Q: What does transition-state theory on ωB97M-V//r²SCAN+rVV10 give for H2 adsorbed on a full inhibitor layer of HCOOH (bound by HCOOH + OH* → CHO2* + H2O; 1.4 per nm²) on methylated amorphous SiO2 (a model of SiOCH), with 2.8 Si-CH3 and 1.4 OH per nm² (1.45 nm² cell, gas at 10 Pa) (remark: r2SCAN+rVV10 missed its lab check on layers' densities and losses; one patch of a glass that a learned potential made; the slab may have a lower form)?
A: The log10 of the equilibrium fractional coverage by the intact molecule, ignoring reactions (250 °C) is -6.9.